DFT results

single W adatom on Cu(100) with 0.25 ML Sn substituted into the top layer
functional: RPBE
remark: the same calculation in r2SCAN+rVV10 missed its lab check on metal adatoms; the adatom is metastable, as it's lower once it enters or rearranges the surface; the added element's arrangement is assumed
ΔE_ads from the free atom (negative = exothermic): -2.670 eV

a single Ru adatom on W(110) with In in a quarter of its top layer
functional: r2SCAN+rVV10
remark: this method missed its lab check on metal adatoms; the added element's arrangement is assumed
ΔE_ads from the free atom (negative = exothermic): -6.066 eV

single Cu adatom on Ru(0001) with 0.25 ML W substituted into the top layer
functional: r2SCAN+rVV10
remark: this method missed its lab check on metal adatoms; the added element's arrangement is assumed
ΔE_ads from the free atom (negative = exothermic): -3.771 eV